First-principles data

formula	method	remark	adsorption energy relative to the free atom (negative = bound) [eV]
isolated Ge adatom on W(110)	r²SCAN+rVV10	not checked against measurements	-5.462
single adatom of Cu on Al(111) with one quarter of its top-layer sites taken by Ru	r²SCAN+rVV10	this method missed its lab check on metal adatoms; the adatom is metastable, as it's lower once it enters or rearranges the surface; the adatom is partly embedded, or the surface buckles under it; the added element's arrangement is assumed	-3.709
isolated Pt adatom on 1 ML pseudomorphic Ru/Pt(111)	r²SCAN+rVV10	this method missed its lab check on metal adatoms; the program warned about an electronic state; the slab's magnetism may be an artefact; the added element's arrangement is assumed	-6.339
isolated In adatom on Rh(110)	r²SCAN+rVV10	this method missed its lab check on metal adatoms; the slab's magnetism may be an artefact	-4.286
isolated Rh adatom on Os(0001)	GGA-PBEsol	the same calculation in r2SCAN+rVV10 missed its lab check on metal adatoms	-6.136
isolated Mg adatom on Ta(100)	GGA-PBEsol	the same calculation in r2SCAN+rVV10 missed its lab check on metal adatoms	-1.779
a single Co adatom on Cu(100) with a quarter monolayer of N	GGA-PBEsol	the same calculation in r2SCAN+rVV10 missed its lab check on metal adatoms; the adatom is metastable, as it's lower once it enters or rearranges the surface; the added element's arrangement is assumed	-3.963
isolated H adatom on Ag(110)	RPBE	not checked against measurements	-1.896
single Mg adatom on Si(100)-(2×1):Cl (1 Cl per Si dimer atom)	GGA-PBEsol	the same calculation in r2SCAN+rVV10 missed its lab check on metal adatoms; the adatom is metastable, as it's lower once it enters or rearranges the surface	-1.425
a single Cl adatom on monolayer 1T-PtSe2	rev-vdW-DF2	not checked against measurements	-1.449
V/AlN(10-10) (single adatom, bare surface)	rev-vdW-DF2	the same calculation in r2SCAN+rVV10 missed its lab check on metal adatoms	-3.387
single adatom of W on Mo(110) with one quarter of its top-layer sites taken by Ge	RPBE	the same calculation in r2SCAN+rVV10 missed its lab check on metal adatoms; the added element's arrangement is assumed	-5.223
Si/NiAl(110) (single adatom, bare surface)	r²SCAN+rVV10	not checked against measurements	-4.559
isolated Si adatom on Au(111)	RPBE	not checked against measurements	-3.750
a single Ti adatom on monolayer h-BN under 3% of biaxial tension	rev-vdW-DF2	the same calculation in r2SCAN+rVV10 missed its lab check on metal adatoms; a closer site of lower spin may have been missed	-1.084
single-atom Os on H-saturated diamond(111) (one H per top-layer C)	HSE06+D3(BJ)//r²SCAN+rVV10	the same calculation in r2SCAN+rVV10 missed its lab check on metal adatoms; the adatom is metastable, as it's lower once it enters or rearranges the surface; it has partly or wholly broken a bond of the surface	-1.382
single C atom adsorbed on monolayer 1T-HfS2	rev-vdW-DF2	not checked against measurements; the adatom is metastable, as it's lower once it enters or rearranges the surface	-3.576